Simulation summary

RuNb4Ta5 (P4/mmm, no. 123), (101) facet, 9.5 Å thick
functional: r2SCAN+SOC
density of states N(E) averaged over approximately EF ± 0.2 eV: 0.956 states/eV per atom

CuNiHfMg (F-43m, no. 216)
functional: HSE06
density of states N(E) averaged over approximately EF ± 0.2 eV: 0.551 states/eV per atom
average vF: 5.534 10⁵ m/s